HSE06 run on CGSe in P-4m2, no. 115 finished: E_form = -0.62 eV atom⁻¹; vs expt.: CuGaSe2 (I-42d): formation enthalpy = -316.6 kJ/mol
r2SCAN run on chalcopyrite zinc germanium diarsenide in I-42d, no. 122 finished: mass per unit volume = 5.30 g/cc, E_compound − E_competing phases = -61 meV/atom, crystal binding energy relative to isolated atoms = 3.00 eV atom⁻¹; vs expt.: density = 5.32 g/cm³ (chalcopyrite)
r2SCAN run on LiRu7N (lithium ruthenium nitride) in Imm2, no. 44 finished: magnetic moment per atom = 0.00 μB per atom
r2SCAN run on Cu4AlSi (copper aluminum silicide) in Amm2, no. 38 finished: mass per unit volume = 7.12 g/cc, E_compound − E_competing phases = 40 meV/atom, crystal binding energy relative to isolated atoms = 4.09 eV atom⁻¹, Fermi-level density of states = 0.15 per eV per atom
r2SCAN+rVV10 run on CdIn6Sb4Se4 in F-43m, no. 216 finished: bulk elastic modulus = 38 GPa
r2SCAN run on (10-10) hexagonal rhenium diboride surface in P63/mmc, no. 194 finished: work function φ = 4.74 eV
r2SCAN run on Cs2MgGeTe4 in C2, no. 5 finished: high-frequency dielectric constant ε∞ (r2SCAN) = 5.05
r2SCAN run on LiP3 (lithium phosphide) in P1, no. 1 finished: bulk elastic modulus = 17 GPa
TASK run on Sc2GaN3 (scandium gallium nitride) in Cmc21, no. 36 finished: calculated E_gap = 1.94 eV
r2SCAN run on Hg-In-Sn compound Hg2In4Sn3 in I4/mmm, no. 139, (109) surface plane finished: specific surface energy = 0.18 J/m²
r2SCAN run on Ti-Nb-Al compound Ti2Nb3Al in P-3m1, no. 164, (0001) surface plane finished: work function φ = 4.27 eV
r2SCAN run on Ho-Pd-Ga compound HoPdGa in Pnma, no. 62 finished: bulk elastic modulus = 107 GPa
r2SCAN run on AlGe2 (aluminum germanide) in Pmma, no. 51 finished: V/N = 20.9 A^3/atom
r2SCAN run on Mg23Sb3N3 in P4mm finished: mass per unit volume = 2.87 g/cc, E_compound − E_competing phases = 30 meV/atom, crystal binding energy relative to isolated atoms = 2.48 eV atom⁻¹, Fermi-level density of states = 0.23 per eV per atom
Boltzmann equation in the hybrid HSE06 run on CrRhF6 (chromium rhodium fluoride) in R-3, no. 148, temperature: 300 finished: average phonon linewidth-to-frequency ratio at 300 K from the Boltzmann transport equation with HSE06 = 1.43 %, κC/(κP + κC) at 300 K (phonon BTE, HSE06) = 1.73 %
r2SCAN run on Te2SO7 in Pmn21 finished: bulk elastic modulus = 30 GPa
r2SCAN run on HfTiTa2Al3 in P-6m2 finished: E_form = -0.37 eV atom⁻¹
r2SCAN run on Li2Zr3N4 (lithium zirconium nitride) in R-3m, no. 166, spin-orbit: if heavy finished: r2SCAN resistivity of a square wire of width 8 nm at 300 K, including any spin-orbit correction = 68.8 μΩ cm
r2SCAN run on Ba-Pt compound BaPt5 in P6/mmm, no. 191, (21-31) surface plane finished: work function φ = 4.26 eV
Kwant, on bands from HSE06 with spin-orbit coupling run on Li3MgBiSe (lithium magnesium bismuth selenide) in R3m, no. 160, donors: 10, acceptors: 10, bias: 0.3 finished: tunnelling current at a reverse bias of 0.3 V = 6 log₁₀ of A/cm², zero-bias specific tunnel resistance = -5.3 log₁₀ of Ω cm², forward peak current density of the tunnel junction = 3.6 log₁₀ of A/cm²
HSE06 run on SrGe(BO3)2 in R-3 finished: calculated E_gap = 6.46 eV
Boltzmann equation in PET-MAD, on a structure that the potential relaxed and DFT didn't run on Sn3As3P in I213, temperature: 300 finished: MLIP-predicted mean relative line width of the phonon modes at 300 K from the Peierls-Boltzmann equation = 0.49 %, four-phonon scattering rate normalized to the total rate for heat-carrying phonons at 300 K (BTE with MLP force constants) = 11.4 %, phonon mean free path at 50% cumulative lattice thermal conductivity at 300 K (BTE, machine-learning potential) = 202.2 nm
r2SCAN run on La8BiS7 (lanthanum bismuth sulfide) in Fm-3m, no. 225 finished: mass per unit volume = 5.94 g/cc, E_compound − E_competing phases = 48 meV/atom, crystal binding energy relative to isolated atoms = 5.64 eV atom⁻¹, Fermi-level density of states = 0.52 per eV per atom
r2SCAN run on Sc2AsS in I41/amd, no. 141 finished: root mean square Fermi velocity = 6.61 10⁵ m/s, intraband plasma frequency for a-axis polarisation = 4.89 eV, plasma energy along the b direction = 4.89 eV, c-axis plasma frequency = 4.51 eV
phonons alone in r2SCAN, at 300 K run on Sc5As4Se in I4/m, no. 87, spin-orbit: if heavy finished: phonon-limited electrical resistivity at 300 K = 16.79 μΩ cm, electron MFP at 300 K (r²SCAN, incl. SOC correction if any) = 16.5 nm
strained cells' levels (r2SCAN, without spin-orbit coupling) run on CaSc2Se4 (calcium scandium selenide) in P2/m, no. 10 finished: deformation potential Ξ of the conduction band = 2.5 eV
r2SCAN run on Li-Ti-Pt-In compound LiTiPtIn in F-43m, no. 216 finished: shear modulus of elasticity = 64 GPa, Young's modulus = 165 GPa
PBEsol run on Hf4Ta8BiSb2As in Pmm2, no. 25 finished: V/N = 19.3 A^3/atom
HSE06+D3 run on AgBTe2 in I-42d, no. 122 finished: calculated minimum vertical gap between the valence and conduction bands = 1.65 eV, calculated Eg (with SOC) = 1.48 eV, mass per unit volume = 6.76 g/cc, E_compound − E_competing phases = 180 meV/atom
r2SCAN+U run on KFePtO4 (potassium iron platinum oxide) in P-1, no. 2, (001) surface plane finished: ionization potential (IP) = 2.03 eV
r2SCAN+rVV10 run on Ge4Te3Se in P63mc, no. 186 finished: r2SCAN-BTE κl ∥ a at 300 K = 4.62 W/m·K, b-axis lattice thermal conductivity at 300 K from the Boltzmann transport equation with r2SCAN = 4.62 W/m·K, κph ∥ c (300 K, BTE, r2SCAN) = 0.82 W/m·K, Λ at κ_cum/κL = 0.5 (r2SCAN phonon BTE, 300 K) = 47.3 nm, average lattice thermal conductivity κL at 300 K without isotope scattering (Boltzmann transport equation, r2SCAN) = 3.40 W/m·K, four-phonon contribution to the total scattering rate of heat-carrying phonons at 300 K (BTE, r2SCAN) = 5.9 %
r2SCAN run on La-Rh compound La4Rh3 in I-43d, no. 220 finished: mass per unit volume = 7.90 g/cc, crystal binding energy relative to isolated atoms = 5.31 eV atom⁻¹, Fermi-level density of states = 0.73 per eV per atom